DFT results

According to AM05, Tl4H2SeSBr2 [Pm, monoclinic] (remark: doubtful: it includes the strain energy of another functional's geometry) has an enthalpy of formation of -0.43 eV atom⁻¹. At the r2SCAN meta-GGA level, WS (tungsten monosulfide) [I41md, tetragonal] shows a lowest zone-center optical phonon frequency (negative if imaginary) of 43.21 cm⁻¹.